| formula | space group | system | functional | remark | ¹⁰¹Ru Fermi-contact hyperfine parameter [MHz] | b(¹⁰¹Ru) [A∥ = a + 2b] [MHz] |
|---|---|---|---|---|---|---|
| diamond (C) | - | Ru on a lattice site, charge +1, spin 1/2, about D2d symmetry, nucleus: Ru with 12 C at 1.82 to 2.58 Å, part of the defect and with the most spin | DD-PBE0 on HSE06 geometries | transition-metal guests' couplings missed their lab check; the orbital term is left out, and may be large | 34.3 | -33.4 |
| alpha-Al2O3 | R-3c | Ru in an interstitial position, charge +1, spin 1/2, about Ci symmetry, nucleus: Ru with 6 O at 2.08 to 2.23 Å and 2 Al at 2.23 to 2.24 Å, part of the defect and with the most spin | DD-PBE0 on HSE06 geometries | transition-metal guests' couplings missed their lab check; the orbital term is left out, and may be large | 53.7 | -33.8 |
| monoclinic ZrO2 | P2_1/c | Ru substituting for Zr, charge +2, spin 1, about C1 symmetry, nucleus: Ru with 7 O at 1.84 to 2.15 Å, part of the defect and with the most spin | DD-PBE0 on HSE06 geometries | transition-metal guests' couplings missed their lab check; the ground state is unsure; the orbital term is left out, and may be large | 63.6 | -8.84 |